Relaxed structures from a DFT study of interstitial Li at the Si core of the Frank partial of vacancy type in SiC (P63mc)

They can include metastable forms and reference structures, such as a clean host or a free molecule. Learned potentials proposed many of the starting structures, and made any amorphous part.

The defect in the dipole's cell (C360LiSi360, charge +1), relaxed in r2SCAN:
721
Lattice="15.9459 -19.0004 0.0069 16.0182 19.0004 0.1043 0 0 12.3107" pbc="T T T"
Si 19.471 -8.437 0.048
C 21.251 -8.997 0.052
C 14.194 -6.488 0.05
C 19.478 -6.548 0.072
Si 15.979 -5.93 0.068
Si 21.23 -5.871 0.073
C 16.027 -4.06 0.105
C 21.245 -4.003 0.093
C 10.708 -3.706 0.067
Si 17.789 -3.439 0.11
Si 12.547 -3.335 0.104
Si 21.34 -0.916 0.146
C 8.99 2.865 0.12
Si 21.247 3.992 0.146
C 10.689 5.605 0.117
Si 7.118 5.746 0.066
C 16.011 5.93 0.124
C 21.277 5.851 0.106
Si 12.458 6.373 0.12
Si 17.77 6.571 0.116
C 7.126 7.654 0.065
C 12.468 8.253 0.097
C 17.769 8.463 0.091
Si 10.66 8.679 0.087
Si 15.992 9.077 0.091
C 10.663 10.564 0.065
C 17.87 -1.566 0.15
C 12.691 -1.51 0.187
Si 10.98 -0.869 0.236
Si 16.129 -0.935 0.161
C 16.125 0.93 0.194
Si 14.388 1.55 0.208
Si 19.533 1.552 0.222
C 14.294 3.41 0.163
C 19.493 3.421 0.157
Si 10.734 3.745 0.155
Si 16.032 4.057 0.154
C 11.044 0.919 0.295
C 21.272 0.913 0.302
Si 9.223 1.025 0.398
Si 6.358 0.232 1.222
C 4.494 -0.356 1.344
C 7.998 -3.316 1.406
C 2.629 -2.901 1.443
Si 4.459 -2.304 1.417
Si 0.796 0.326 1.423
C 25.262 0.446 1.365
Si 27.213 0.579 1.444
C 16.784 -16.752 1.468
C 18.618 -14.2 1.519
C 13.234 -14.035 1.499
Si 15.034 -13.485 1.512
Si 20.407 -13.518 1.547
C 15.042 -11.569 1.542
C 9.731 -11.097 1.518
Si 13.286 -10.82 1.535
C 7.945 -8.385 1.501
Si 11.513 -8.145 1.538
C 6.165 -5.673 1.476
Si 7.97 -5.222 1.462
Si 24.171 -1.105 1.513
C 30.892 -0.306 1.536
C 6.35 2.286 1.479
Si 2.668 2.879 1.468
C 20.401 -11.588 1.574
Si 18.607 -10.997 1.561
C 18.597 -9.097 1.581
C 13.265 -8.93 1.554
C 23.924 -8.746 1.601
Si 16.828 -8.457 1.577
Si 22.116 -8.309 1.596
C 16.841 -6.568 1.604
C 22.115 -6.438 1.61
C 11.518 -6.264 1.556
Si 18.605 -5.939 1.614
Si 13.337 -5.831 1.592
Si 23.86 -5.718 1.599
C 18.642 -4.066 1.643
C 13.396 -3.982 1.639
C 23.831 -3.891 1.596
Si 20.387 -3.409 1.641
Si 9.817 -3.009 1.61
Si 25.478 -3.003 1.566
C 29.122 -2.942 1.557
C 27.369 2.533 1.557
Si 29.197 3.035 1.572
Si 8.039 3.308 1.632
Si 23.876 3.805 1.576
C 8.03 5.219 1.618
C 23.933 5.647 1.588
Si 25.754 6.008 1.6
Si 9.777 6.096 1.647
Si 20.414 6.51 1.643
C 9.797 7.982 1.628
Si 7.981 8.372 1.606
C 15.123 8.423 1.634
C 20.418 8.391 1.621
Si 23.994 8.727 1.608
Si 13.329 8.939 1.631
Si 18.656 9.078 1.625
C 13.319 10.842 1.607
C 18.642 10.976 1.606
Si 11.51 11.295 1.602
Si 22.202 11.418 1.602
Si 16.86 11.632 1.603
C 11.495 13.219 1.59
C 16.842 13.555 1.582
Si 13.225 14.075 1.577
Si 18.641 14.174 1.575
Si 14.986 16.754 1.55
Si 15.179 -3.418 1.65
C 15.276 -1.554 1.699
C 20.484 -1.547 1.682
Si 13.548 -0.915 1.725
Si 18.723 -0.938 1.693
Si 16.955 1.562 1.732
C 11.68 3.322 1.706
C 16.896 3.439 1.696
C 22.093 3.359 1.689
Si 13.41 3.99 1.697
Si 18.64 4.057 1.691
C 13.372 5.841 1.663
C 18.642 5.932 1.658
Si 15.126 6.536 1.659
C 9.949 -1.178 1.804
C 13.569 0.927 1.757
C 18.694 0.927 1.751
Si 11.828 1.507 1.808
Si 22.153 1.517 1.878
C 8.764 -0.067 2.046
C 7.282 -0.558 2.611
Si 24.46 1.291 2.831
Si 7.181 -2.508 2.9
Si 3.57 0.307 2.916
C 14.041 -16.691 3.003
Si 15.88 -16.095 3.012
C 15.914 -14.172 3.046
Si 12.384 -13.293 3.043
Si 8.846 -7.846 3.04
C 8.832 -5.948 3.018
Si 5.314 -4.946 3.007
C 5.346 -3.002 2.967
C 1.72 -0.324 2.953
C 28.052 -0.257 3.044
C 3.588 2.238 2.998
Si 5.407 2.909 3.026
Si 17.715 -13.555 3.061
C 17.716 -11.637 3.093
C 12.383 -11.383 3.07
Si 15.942 -10.968 3.087
Si 21.264 -10.887 3.121
Si 10.637 -10.566 3.06
C 15.934 -9.074 3.108
C 21.251 -8.997 3.129
C 10.599 -8.676 3.07
Si 14.177 -8.365 3.101
Si 19.471 -8.437 3.126
Si 24.797 -8.043 3.141
C 14.194 -6.488 3.128
C 19.478 -6.548 3.15
C 24.797 -6.165 3.138
Si 15.979 -5.93 3.146
Si 10.66 -5.57 3.095
Si 26.519 -5.273 3.135
C 10.708 -3.706 3.145
Si 22.976 -3.322 3.138
C 26.489 -3.308 3.127
Si 28.218 -2.382 3.102
C 23.142 -1.422 3.113
Li 26.081 -1.037 3.064
Si 29.975 0.361 3.073
C 24.699 3.097 3.095
Si 26.543 3.335 3.11
C 5.383 4.872 3.079
C 26.603 5.249 3.135
Si 7.118 5.746 3.144
Si 23.074 6.333 3.139
C 7.126 7.654 3.142
C 23.077 8.205 3.145
C 10.662 10.564 3.143
C 21.304 10.848 3.143
C 15.975 10.981 3.147
Si 14.177 11.547 3.142
Si 19.539 11.587 3.141
C 14.15 13.491 3.122
C 19.529 13.508 3.119
Si 15.934 14.185 3.117
C 15.906 16.117 3.095
Si 17.734 16.751 3.083
Si 21.23 -5.87 3.153
C 16.028 -4.06 3.183
C 21.246 -4.002 3.173
Si 17.789 -3.439 3.188
Si 12.547 -3.335 3.182
C 17.87 -1.566 3.229
Si 16.129 -0.935 3.24
Si 21.339 -0.914 3.228
C 8.99 2.865 3.197
C 14.295 3.41 3.241
C 19.493 3.422 3.234
Si 10.735 3.745 3.232
Si 21.247 3.992 3.225
Si 16.032 4.057 3.232
C 10.689 5.605 3.194
C 16.011 5.93 3.202
C 21.277 5.851 3.184
Si 12.458 6.374 3.197
Si 17.77 6.571 3.193
C 12.468 8.254 3.175
C 17.769 8.463 3.169
Si 10.659 8.679 3.165
Si 21.321 8.958 3.156
Si 15.992 9.077 3.169
C 12.691 -1.51 3.265
Si 10.98 -0.869 3.314
C 16.125 0.93 3.272
Si 14.388 1.55 3.286
Si 19.532 1.553 3.3
C 11.044 0.919 3.373
C 21.27 0.914 3.379
Si 9.223 1.025 3.476
Si 6.358 0.232 4.3
C 4.494 -0.356 4.421
C 25.264 0.442 4.418
C 16.784 -16.752 4.546
Si 7.97 -5.222 4.539
C 7.998 -3.316 4.484
C 2.629 -2.901 4.521
Si 4.46 -2.304 4.495
Si 0.796 0.326 4.501
Si 2.668 2.879 4.546
C 18.618 -14.2 4.597
C 13.234 -14.035 4.577
Si 15.035 -13.485 4.59
Si 20.407 -13.518 4.625
C 15.041 -11.569 4.62
C 9.731 -11.097 4.595
Si 18.607 -10.997 4.639
Si 13.286 -10.82 4.613
C 13.265 -8.93 4.632
C 7.945 -8.385 4.578
Si 11.513 -8.145 4.616
C 11.518 -6.264 4.634
C 6.165 -5.673 4.553
C 30.893 -0.306 4.615
Si 27.223 0.581 4.598
C 6.35 2.286 4.556
C 27.369 2.534 4.643
Si 14.986 16.754 4.635
C 20.401 -11.588 4.651
C 18.597 -9.097 4.658
C 23.924 -8.746 4.678
Si 16.828 -8.457 4.655
Si 22.116 -8.309 4.673
C 16.842 -6.568 4.682
C 22.115 -6.438 4.688
Si 18.606 -5.939 4.692
Si 13.337 -5.831 4.669
Si 23.86 -5.718 4.68
C 18.642 -4.065 4.721
C 13.396 -3.982 4.716
C 23.834 -3.891 4.677
Si 15.179 -3.418 4.728
Si 20.388 -3.408 4.721
Si 9.817 -3.009 4.687
Si 25.479 -2.993 4.692
C 29.122 -2.943 4.653
Si 24.17 -1.105 4.652
Si 29.198 3.036 4.654
Si 8.039 3.308 4.71
Si 23.876 3.804 4.656
C 8.03 5.219 4.696
C 23.933 5.647 4.666
C 13.372 5.841 4.741
C 18.642 5.932 4.736
Si 25.754 6.008 4.679
Si 9.777 6.096 4.724
Si 15.126 6.536 4.736
Si 20.414 6.51 4.721
C 9.797 7.982 4.706
Si 7.981 8.372 4.683
C 15.123 8.423 4.712
C 20.418 8.391 4.699
Si 23.994 8.727 4.686
Si 13.329 8.939 4.709
Si 18.656 9.078 4.703
C 13.319 10.842 4.686
C 18.642 10.976 4.684
Si 11.51 11.295 4.679
Si 22.202 11.418 4.679
Si 16.86 11.632 4.681
C 11.495 13.219 4.665
C 16.842 13.555 4.66
Si 13.225 14.074 4.662
Si 18.641 14.174 4.653
C 15.276 -1.554 4.776
C 20.486 -1.546 4.763
Si 13.548 -0.915 4.802
Si 18.724 -0.938 4.773
C 13.569 0.927 4.835
C 18.695 0.927 4.83
Si 16.956 1.562 4.811
C 11.68 3.322 4.783
C 16.896 3.438 4.774
C 22.094 3.357 4.767
Si 13.41 3.99 4.775
Si 18.64 4.057 4.769
C 9.949 -1.178 4.882
Si 11.828 1.507 4.886
Si 22.161 1.513 4.954
C 8.764 -0.067 5.124
C 7.282 -0.558 5.689
Si 24.483 1.271 5.911
C 5.346 -3.002 6.045
Si 7.181 -2.508 5.978
C 1.72 -0.324 6.03
Si 3.57 0.307 5.994
C 14.044 -16.689 6.082
Si 15.879 -16.094 6.091
C 15.914 -14.171 6.124
Si 17.715 -13.555 6.139
Si 12.383 -13.294 6.122
C 12.383 -11.383 6.148
Si 10.637 -10.566 6.138
C 10.599 -8.676 6.148
Si 8.846 -7.846 6.117
C 8.832 -5.948 6.096
Si 5.314 -4.946 6.085
C 28.07 -0.26 6.125
C 3.588 2.238 6.076
Si 5.407 2.909 6.104
C 17.717 -11.637 6.171
Si 15.942 -10.968 6.165
Si 21.264 -10.887 6.199
C 15.934 -9.074 6.186
C 21.251 -8.997 6.207
Si 14.177 -8.365 6.178
Si 19.471 -8.437 6.204
Si 24.798 -8.044 6.219
C 14.194 -6.488 6.206
C 19.478 -6.548 6.227
C 24.799 -6.17 6.216
Si 15.979 -5.93 6.224
Si 21.23 -5.871 6.231
Si 10.66 -5.57 6.173
Si 26.521 -5.275 6.215
C 10.708 -3.706 6.223
Si 22.979 -3.328 6.224
C 26.492 -3.337 6.209
Si 28.162 -2.334 6.181
C 23.141 -1.43 6.207
Si 29.974 0.362 6.155
C 24.7 3.087 6.169
Si 26.543 3.334 6.196
C 5.383 4.872 6.157
C 26.601 5.249 6.213
Si 7.118 5.746 6.222
Si 23.074 6.332 6.217
C 7.126 7.654 6.22
C 23.077 8.205 6.223
C 17.769 8.463 6.246
Si 10.66 8.679 6.242
Si 21.321 8.958 6.233
Si 15.993 9.077 6.246
C 10.663 10.564 6.22
C 21.304 10.848 6.221
C 15.975 10.981 6.224
Si 14.177 11.548 6.222
Si 19.539 11.587 6.219
C 14.15 13.491 6.203
C 19.529 13.508 6.197
Si 15.933 14.186 6.196
C 15.907 16.117 6.175
Si 17.733 16.751 6.162
C 16.028 -4.06 6.261
C 21.246 -4.003 6.251
Si 17.789 -3.439 6.266
Si 12.547 -3.335 6.259
C 17.87 -1.566 6.307
C 12.691 -1.51 6.343
Si 16.129 -0.935 6.317
Si 21.343 -0.915 6.311
C 16.125 0.93 6.35
C 8.99 2.865 6.275
C 14.295 3.41 6.319
C 19.494 3.421 6.312
Si 10.734 3.745 6.31
Si 21.248 3.991 6.303
Si 16.032 4.057 6.309
C 10.689 5.605 6.272
C 16.011 5.93 6.279
C 21.277 5.85 6.261
Si 12.458 6.373 6.275
Si 17.771 6.571 6.271
C 12.468 8.253 6.252
Si 10.98 -0.869 6.391
Si 14.389 1.55 6.364
Si 19.537 1.552 6.378
C 11.043 0.919 6.45
C 21.279 0.914 6.458
Si 9.223 1.025 6.554
Si 6.358 0.232 7.378
C 4.494 -0.356 7.499
C 25.26 0.456 7.5
C 16.784 -16.752 7.623
C 6.165 -5.673 7.631
Si 7.97 -5.222 7.617
C 7.998 -3.316 7.561
C 2.629 -2.901 7.599
Si 4.459 -2.304 7.572
Si 0.795 0.326 7.58
Si 27.189 0.536 7.642
C 6.35 2.286 7.634
Si 2.668 2.879 7.624
C 18.618 -14.2 7.674
C 13.233 -14.037 7.655
Si 15.033 -13.486 7.668
Si 20.407 -13.518 7.703
C 15.041 -11.569 7.697
C 20.401 -11.588 7.729
C 9.73 -11.097 7.673
Si 18.607 -10.997 7.717
Si 13.286 -10.82 7.691
C 18.597 -9.097 7.736
C 13.264 -8.93 7.71
Si 16.828 -8.457 7.732
C 7.945 -8.385 7.656
Si 11.513 -8.145 7.694
C 11.518 -6.264 7.712
Si 13.337 -5.831 7.747
C 29.11 -2.932 7.721
Si 24.227 -1.107 7.705
C 30.896 -0.305 7.693
C 27.366 2.522 7.718
Si 29.191 3.03 7.731
Si 23.876 3.801 7.733
C 23.934 5.645 7.742
C 11.497 13.213 7.744
C 16.842 13.556 7.738
Si 13.219 14.085 7.737
Si 18.641 14.174 7.731
Si 14.976 16.756 7.71
C 23.924 -8.748 7.756
Si 22.116 -8.309 7.751
C 16.842 -6.568 7.759
C 22.116 -6.439 7.766
Si 18.606 -5.939 7.77
Si 23.863 -5.718 7.758
C 18.642 -4.066 7.799
C 13.396 -3.982 7.794
C 23.842 -3.895 7.755
Si 15.179 -3.418 7.805
Si 20.388 -3.408 7.799
Si 9.817 -3.01 7.765
Si 25.494 -2.981 7.752
C 20.485 -1.546 7.841
Si 8.039 3.308 7.788
C 22.093 3.358 7.845
Si 18.641 4.056 7.847
C 8.029 5.219 7.773
C 13.372 5.841 7.819
C 18.642 5.931 7.814
Si 25.754 6.008 7.757
Si 9.777 6.096 7.802
Si 15.126 6.535 7.814
Si 20.415 6.509 7.798
C 9.797 7.981 7.784
Si 7.982 8.372 7.761
C 15.124 8.422 7.79
C 20.418 8.391 7.776
Si 23.994 8.727 7.763
Si 13.33 8.938 7.787
Si 18.656 9.078 7.78
C 13.32 10.84 7.763
C 18.642 10.976 7.761
Si 11.512 11.294 7.757
Si 22.202 11.418 7.757
Si 16.86 11.632 7.759
C 15.276 -1.554 7.854
Si 13.548 -0.915 7.88
Si 18.724 -0.938 7.85
C 13.568 0.927 7.913
C 18.697 0.927 7.907
Si 16.957 1.562 7.888
C 11.68 3.322 7.861
C 16.897 3.438 7.852
Si 13.41 3.989 7.852
C 9.949 -1.178 7.959
Si 11.828 1.507 7.964
Si 22.165 1.515 8.038
C 8.764 -0.067 8.202
C 7.282 -0.558 8.767
Si 24.477 1.277 8.985
C 5.346 -3.002 9.122
Si 7.181 -2.508 9.055
C 1.72 -0.324 9.108
Si 3.57 0.307 9.071
C 14.042 -16.691 9.159
Si 15.877 -16.096 9.168
C 15.914 -14.172 9.201
Si 17.714 -13.555 9.217
Si 12.383 -13.294 9.199
C 17.716 -11.637 9.248
C 12.383 -11.383 9.225
Si 15.942 -10.969 9.242
Si 10.637 -10.566 9.215
C 10.599 -8.676 9.226
Si 8.846 -7.846 9.195
C 8.832 -5.948 9.174
Si 5.314 -4.946 9.162
C 28.061 -0.269 9.196
Si 29.966 0.359 9.228
C 3.588 2.238 9.154
Si 5.406 2.909 9.181
C 24.699 3.092 9.249
C 5.384 4.872 9.235
Si 17.731 16.751 9.239
Si 21.264 -10.887 9.277
C 15.934 -9.074 9.264
C 21.251 -8.997 9.285
Si 14.177 -8.365 9.256
Si 19.471 -8.437 9.282
Si 24.798 -8.046 9.296
C 14.194 -6.488 9.283
C 19.479 -6.548 9.305
C 24.8 -6.172 9.294
Si 15.979 -5.93 9.301
Si 21.232 -5.87 9.308
Si 10.66 -5.57 9.25
Si 26.521 -5.274 9.29
C 16.027 -4.06 9.338
C 21.249 -4.002 9.328
C 10.708 -3.706 9.3
Si 17.788 -3.439 9.343
Si 12.547 -3.335 9.337
Si 22.984 -3.321 9.291
C 26.493 -3.34 9.283
Si 28.159 -2.334 9.255
C 23.15 -1.423 9.266
Si 26.544 3.33 9.266
C 26.602 5.249 9.29
C 10.689 5.605 9.349
Si 7.118 5.746 9.299
C 21.277 5.851 9.339
Si 23.074 6.331 9.294
Si 17.77 6.571 9.349
C 7.127 7.654 9.297
C 23.078 8.204 9.301
C 12.468 8.252 9.33
C 17.769 8.464 9.324
Si 10.66 8.678 9.32
Si 21.322 8.958 9.311
Si 15.992 9.077 9.324
C 10.663 10.562 9.298
C 21.304 10.848 9.298
C 15.975 10.981 9.302
Si 14.176 11.55 9.298
Si 19.539 11.587 9.296
C 14.148 13.494 9.278
C 19.529 13.507 9.274
Si 15.931 14.187 9.273
C 15.903 16.118 9.251
C 17.869 -1.566 9.383
C 12.691 -1.51 9.42
Si 16.128 -0.935 9.395
Si 21.352 -0.916 9.384
C 16.125 0.93 9.427
Si 14.389 1.55 9.441
C 8.99 2.865 9.353
C 14.295 3.41 9.396
C 19.493 3.421 9.39
Si 10.734 3.745 9.388
Si 21.248 3.991 9.38
Si 16.032 4.056 9.387
C 16.011 5.93 9.357
Si 12.458 6.373 9.353
Si 10.98 -0.869 9.469
C 11.043 0.919 9.528
C 21.276 0.914 9.537
Si 19.537 1.551 9.456
Si 9.223 1.025 9.631
Si 6.357 0.232 10.456
C 7.998 -3.316 10.639
Si 4.459 -2.305 10.65
C 4.493 -0.356 10.577
C 25.259 0.458 10.579
C 16.784 -16.752 10.7
C 13.233 -14.037 10.732
Si 15.033 -13.486 10.745
C 7.945 -8.385 10.734
C 6.165 -5.673 10.709
Si 7.97 -5.222 10.694
C 2.629 -2.901 10.675
Si 0.795 0.326 10.656
Si 27.188 0.537 10.705
C 6.35 2.286 10.712
Si 2.667 2.879 10.701
C 18.618 -14.2 10.752
Si 20.407 -13.518 10.78
C 15.041 -11.569 10.775
C 20.401 -11.588 10.807
C 9.73 -11.097 10.75
Si 18.607 -10.997 10.794
Si 13.286 -10.82 10.768
C 18.597 -9.097 10.814
C 13.265 -8.93 10.787
C 23.924 -8.748 10.834
Si 16.828 -8.457 10.81
Si 22.116 -8.309 10.828
Si 11.513 -8.145 10.771
C 16.841 -6.568 10.837
C 22.116 -6.439 10.843
C 11.518 -6.264 10.789
Si 18.606 -5.939 10.847
Si 13.337 -5.831 10.824
Si 23.863 -5.717 10.832
C 23.841 -3.895 10.829
Si 9.817 -3.009 10.843
Si 25.493 -2.981 10.819
C 29.109 -2.932 10.8
Si 24.227 -1.106 10.764
C 30.896 -0.305 10.768
C 27.366 2.523 10.794
Si 29.19 3.03 10.806
Si 23.877 3.801 10.81
C 23.934 5.645 10.822
Si 25.754 6.008 10.833
Si 7.982 8.372 10.839
Si 23.994 8.727 10.841
C 13.32 10.84 10.84
C 18.642 10.976 10.839
Si 11.512 11.293 10.834
Si 22.202 11.418 10.835
Si 16.86 11.632 10.836
C 11.497 13.212 10.821
C 16.842 13.556 10.815
Si 13.219 14.085 10.813
Si 18.641 14.174 10.808
Si 14.976 16.756 10.786
C 18.641 -4.066 10.875
C 13.396 -3.982 10.872
Si 15.179 -3.418 10.883
Si 20.387 -3.408 10.873
C 15.276 -1.554 10.931
C 20.483 -1.547 10.914
Si 18.723 -0.938 10.926
Si 8.039 3.308 10.865
C 11.68 3.321 10.939
C 16.896 3.438 10.929
C 22.093 3.358 10.924
Si 13.41 3.989 10.93
Si 18.64 4.056 10.924
C 8.029 5.219 10.851
C 13.373 5.841 10.896
C 18.642 5.931 10.891
Si 9.777 6.096 10.88
Si 15.126 6.535 10.892
Si 20.414 6.51 10.876
C 9.797 7.981 10.862
C 15.124 8.422 10.867
C 20.418 8.391 10.854
Si 13.33 8.938 10.864
Si 18.656 9.078 10.858
C 9.949 -1.178 11.037
Si 13.548 -0.915 10.958
C 13.568 0.927 10.99
C 18.695 0.927 10.984
Si 11.828 1.507 11.041
Si 16.956 1.562 10.965
Si 22.161 1.515 11.115
C 8.764 -0.067 11.279
C 7.282 -0.558 11.844
Si 7.181 -2.508 12.133
Si 3.57 0.307 12.149
Si 24.475 1.274 12.06
C 14.043 -16.689 12.236
Si 15.879 -16.094 12.244
Si 5.314 -4.946 12.24
C 5.346 -3.002 12.2
C 1.719 -0.324 12.186
C 3.587 2.238 12.231
C 15.914 -14.171 12.279
Si 17.715 -13.555 12.294
Si 12.383 -13.293 12.275
C 17.717 -11.637 12.326
C 12.383 -11.383 12.303
Si 15.942 -10.968 12.319
Si 10.637 -10.566 12.292
C 15.934 -9.074 12.341
C 10.599 -8.676 12.303
Si 14.177 -8.365 12.333
Si 8.846 -7.846 12.273
C 8.832 -5.948 12.251
Si 10.66 -5.57 12.328
Si 28.161 -2.334 12.33
C 23.138 -1.429 12.327
C 28.067 -0.261 12.267
Si 29.972 0.361 12.301
Si 5.406 2.909 12.259
C 24.7 3.088 12.33
Si 26.543 3.335 12.337
C 5.383 4.872 12.312
Si 15.933 14.186 12.35
C 15.906 16.117 12.326
Si 17.733 16.751 12.315
Si 21.264 -10.887 12.354
Si 24.797 -8.045 12.373
C 24.798 -6.17 12.372
Si 26.521 -5.277 12.363
Si 22.977 -3.327 12.36
C 26.491 -3.338 12.356
C 26.602 5.25 12.367
Si 23.074 6.332 12.371
C 23.077 8.205 12.378
Si 21.321 8.958 12.389
C 21.304 10.848 12.376
C 15.975 10.981 12.38
Si 14.177 11.547 12.374
Si 19.539 11.587 12.374
C 14.149 13.491 12.353
C 19.529 13.508 12.352
